According to r2SCAN+rVV10, Rb2Se4Zn3 (space group Ibam, orthorhombic) has a mean net atomic charge of Rb from Bader analysis of 0.81 e, a mean net atomic charge of Zn from Bader analysis of 0.80 e and a mean net atomic charge of Se from Bader analysis of -1.00 e.
At the r2SCAN level, Hf2K3NaO6 (space group C2/m, monoclinic) shows a mean net atomic charge of K from Bader analysis of 0.82 e, a mean net atomic charge of Na from Bader analysis of 0.86 e, a mean net atomic charge of Hf from Bader analysis of 2.65 e and a mean net atomic charge of O from Bader analysis of -1.43 e.